DFT results

When the atomic N adsorbate on the Rh(111) slab (1.8 N atoms/nm², most stable site) is calculated with rev-vdW-DF2, the Δz of N from the topmost clean-surface atoms (positive outward) is 1.08 Å, the shortest N–Rh distance is 1.90 Å and the N Bader charge is -0.66 e.
When N at a subsurface interstitial site of Ir(100) (1.7 N atoms/nm², most stable site 2.15 to 4.3 Å deep) is calculated with rev-vdW-DF2 (remark: the real surface reconstructs, unlike this one), the Δz of N from the topmost clean-surface atoms (positive outward) is -2.72 Å, the shortest N–Ir distance is 1.92 Å and the N Bader charge is -0.82 e.
We ran rev-vdW-DF2 on a substitutional N impurity at a lattice site 5.4 Å beneath the (100) surface of Cu (N relaxes off the site) and found that its Δz of N from the topmost clean-surface atoms (positive outward) is -3.64 Å, its off-centre displacement of the nitrogen atom is 1.72 Å, its shortest N–Cu distance is 1.90 Å, its N Bader charge is -1.03 e and its largest host-lattice atomic displacement u_max is 0.10 Å.
When interstitial N in the subsurface of Al/Sc-terminated Al₃Sc(111) (1.1 N atoms/nm², most stable site up to 2.15 Å deep) is calculated with rev-vdW-DF2, the Δz of N from the topmost clean-surface atoms (positive outward) is -1.39 Å, the shortest N–Al distance is 2.02 Å, the shortest N–Sc distance is 2.12 Å and the N Bader charge is -2.44 e.
When the RuAl(110) slab with one N atom substituted at the Ru site 2.1 Å below its Al/Ru-terminated surface (N relaxes off the site) is calculated with rev-vdW-DF2, the Δz of N from the topmost clean-surface atoms (positive outward) is -0.82 Å, the off-centre displacement of the nitrogen atom is 2.33 Å, the shortest N–Al distance is 1.90 Å, the shortest N–Ru distance is 1.98 Å, the N Bader charge is -1.57 e and the largest host-lattice atomic displacement u_max is 0.57 Å.
When one N atom replacing one Si atom 0.4 Å under the Si-terminated (021) face of ZrSi₂ (axes c < a < b, N relaxes off the site) is calculated with rev-vdW-DF2, the Δz of N from the topmost clean-surface atoms (positive outward) is 0.08 Å, the off-centre displacement of the nitrogen atom is 2.22 Å, the shortest N–Si distance is 1.76 Å, the shortest N–Zr distance is 2.13 Å, the N Bader charge is -1.74 e and the largest host-lattice atomic displacement u_max is 0.18 Å.
When atomic N on the Al/Ni-terminated NiAl(110) surface (1.4 N atoms/nm², most stable site) is calculated with rev-vdW-DF2, the Δz of N from the topmost clean-surface atoms (positive outward) is 0.23 Å, the shortest N–Ni distance is 1.86 Å, the shortest N–Al distance is 1.97 Å and the N Bader charge is -1.85 e.
When the Si-terminated C54 TiSi₂(111) slab with N substituted at one Si site 4.4 Å below the surface (axes a < b < c, N relaxes off the site) is calculated with rev-vdW-DF2 (remark: the clean surface is partly reconstructed; metastable, as a structure with a displaced host atom lies lower), the Δz of N from the topmost clean-surface atoms (positive outward) is -5.28 Å, the off-centre displacement of the nitrogen atom is 1.20 Å, the shortest N–Si distance is 1.81 Å, the shortest N–Ti distance is 1.92 Å, the N Bader charge is -1.67 e and the largest host-lattice atomic displacement u_max is 0.19 Å.
We ran rev-vdW-DF2 on a substitutional N impurity at a lattice site 1.4 Å beneath the (100) surface of Mo (N relaxes off the site) (remark: metastable, as a structure with a displaced host atom lies lower) and found that its Δz of N from the topmost clean-surface atoms (positive outward) is 0.29 Å, its off-centre displacement of the nitrogen atom is 1.73 Å, its shortest N–Mo distance is 2.04 Å, its N Bader charge is -1.30 e and its largest host-lattice atomic displacement u_max is 0.46 Å.